DFT results

| Crystal | Space group | System | Theory | Net moment [μB/atom] |
|---|---|---|---|---|
| KEuPd5Cu5 | Cmm2 | +0.75% biaxial strain in the (001) plane | RPBE+U | 0.58 |
| Sc2CoSiN4 | P-6m2 | - | PBEsol | 0.15 |